First-principles data

[HSE] PbFe2O7B2 (space group R32, #155): calculated smallest direct gap = 4.10 eV, calculated E_g (with SOC) = 3.98 eV
[r²SCAN] V5C2 (space group C2/c, #15): (ρλ)_max (worst transport axis) = 36.6 ×10⁻¹⁶ Ω m²
[r²SCAN] Mo2CeSi2C (space group P4/mmm, #123): ε′(633 nm) = 2.7, Im(ε) at 633 nm = 22
[r²SCAN] SnBi2F8 (space group C2/m, #12) (remark: elastically unstable): single-crystal elastic constant C44 = 8.2 GPa, single-crystal elastic constant C55 = 25.5 GPa, single-crystal elastic constant C66 = -27.5 GPa, single-crystal elastic constant C15 = 3.6 GPa, single-crystal elastic constant C25 = 2.6 GPa, single-crystal elastic constant C35 = -8.8 GPa
[r²SCAN] Pb4Zn2Si3O15S (space group P21, #4): Pugh's ductility index (B/G) = 2.02, longitudinal speed of sound = 3.85 km s⁻¹, transverse elastic wave velocity v_t = 2.10 km s⁻¹, mean sound speed = 2.34 km s⁻¹, Θ_D = 287 K, glass limit of κ_lat = 0.76 W/(m·K)
[r²SCAN] Sn2MgSr (space group P4/mmm, #123): volume-normalized absorption cross section of a small nanosphere in water (400–700 nm) = 19 μm²/μm³, volume-normalized absorption cross section of a small nanosphere in water (700–1350 nm) = 3.7 μm²/μm³
[r²SCAN] InCuMg6 (space group I4/mmm, #139): 3d-projected local density of states at the Fermi level per eV per copper atom = 0.076, 5s-projected local density of states at the Fermi level per eV per indium atom = 0.074, 5p-projected local density of states at the Fermi level per eV per indium atom = 0.50
[r²SCAN] SnAg2Sc (space group P4/mmm, #123): single-crystal elastic constant C11 = 130 GPa, single-crystal elastic constant C12 = 77.0 GPa, single-crystal elastic constant C13 = 64.2 GPa, single-crystal elastic constant C33 = 115 GPa, single-crystal elastic constant C44 = 35.9 GPa, single-crystal elastic constant C66 = 53.2 GPa
[r2SCAN+rVV10] InCdF3 (space group C2/m, #12): energy above the convex hull = 56 meV/atom, cohesive energy (E_coh) = 3.55 eV/atom, ρ = 5.78 g/cc
[r²SCAN] Zn5MnSc6 (space group Immm, #71): single-crystal elastic constant C11 = 145 GPa, single-crystal elastic constant C12 = 65.1 GPa, single-crystal elastic constant C13 = 20.4 GPa, single-crystal elastic constant C22 = 111 GPa, single-crystal elastic constant C23 = 58.3 GPa, single-crystal elastic constant C33 = 153 GPa
[r²SCAN] Ta5ScC5 (space group C2/m, #12): volume per atom = 12.1 Å3/atom
[r2SCAN+rVV10] C17H17ClO4 (space group P-1, #2): m_e* = 3.80 mₑ
[r2SCAN+rVV10] C8H12Br4Se (space group P-1, #2): shortest C–H bond length = 1.09 Å, shortest C–Br bond length = 1.99 Å, shortest C–Se bond length = 2.00 Å, shortest Se–Br bond length = 2.52 Å, d_NN(Br–Br) = 2.65 Å
[r2SCAN+rVV10 shifted to the HSE06 gap] In2Hg3S6 (space group R3, #146): calculated onset–gap separation (E_onset − E_gap) = 0.03 eV, energy at which direct absorption first reaches 10 per micrometre = 2.94 eV, α_direct at λ = 589 nm = 6.0 per μm, ideal PCE at 0.5 μm absorber thickness (direct transitions only) = 30.2 %
[r2SCAN+rVV10] C20H14ClNO4 (space group P-1, #2): electron density-of-states effective mass = 9.1 mₑ, effective density of states at the conduction band edge at 300 K = 6.9e+20 cm^-3, energy difference between the first and second conduction bands = 0.00 eV, effective mass of holes = 13 mₑ, effective hole mass for density of states calculations = 8.2 mₑ, effective density of states in the valence band at 300 K = 5.9e+20 cm^-3
[r2SCAN+U] PuK2Cl5 (space group Pnma, #62): V_zz(K) = 0.85 ×10²¹ V/m², quadrupole asymmetry parameter for potassium = 0.96, abs(C_Q) for K = 1.23 MHz, highest pure quadrupole resonance frequency of potassium = 0.705 MHz
[r²SCAN] Ta3Zr3N (space group Fd-3m, #227): plasma frequency = 2.14 eV, RMS Fermi velocity = 1.84 ×10⁵ m/s, resistivity–mean free path product (ρλ) = 21.8 ×10⁻¹⁶ Ω m²
[r2SCAN+rVV10] Ag2Y2Te3S (space group Cm, #8): shortest Y–S bond length = 2.71 Å, shortest Ag–Te bond length = 2.81 Å
[r²SCAN] Ga2ZnTa (space group I-4m2, #119): unscreened plasma energy of the conduction electrons = 4.76 eV, position of the lowest plasmon resonance = 16.10 eV, α_s (opaque sample) = 51 %, T_lum (film thickness 10 nm) = 28 %, width of the hyperbolic region = 0.00 eV, mean interband ε″ (800–2500 nm) = 14
[r²SCAN] pentlandite Co9S8: plasma frequency = 2.09 eV, RMS Fermi velocity = 2.83 ×10⁵ m/s, resistivity–mean free path product (ρλ) = 32.7 ×10⁻¹⁶ Ω m²
[r2SCAN+rVV10] C5H9NO2PbS (space group P21): m_e* at 3° from a = 0.92 mₑ, electron effective mass along the b axis = 1.7 mₑ, electron effective mass at 3° from the normal to the ab plane = 7.6 mₑ
[r2SCAN+rVV10] ZnSeO3 (space group C2/m, #12): shortest Se–O bond length = 1.72 Å, shortest Zn–O bond length = 2.07 Å
[r²SCAN] Zn3B7O13F (space group R3c, #161): band-gap shift per unit pressure = 44.7 meV/GPa, calculated dE_g/d ln V = -6.72 eV, calculated volume deformation potential of the minimum direct band gap = -6.72 eV, bulk modulus B = 151 GPa
[r²SCAN] Zn4Ir2La (space group P42/mnm, #136): single-crystal elastic constant C11 = 132 GPa, single-crystal elastic constant C12 = 112 GPa, single-crystal elastic constant C13 = 108 GPa, single-crystal elastic constant C33 = 173 GPa, single-crystal elastic constant C44 = 33.4 GPa, single-crystal elastic constant C66 = 41.2 GPa